{"compound": "barium telluride (BaTe)", "space_group": "F4̄3m", "method": "r²SCAN+rVV10", "magnetic moment [μB/atom]": 0.00}